With DFT-r2SCAN, we obtain for α-GaLiO2 (R-3m) a stabilisation energy of the self-trapped hole relative to the delocalised hole of 0.65 eV and a STH level depth of 1.92 eV. Calculations on orthorhombic FeMoSi (Cmcm) with r²SCAN+rVV10 yield a total magnetic moment per atom of 0.00 Bohr magnetons per atom.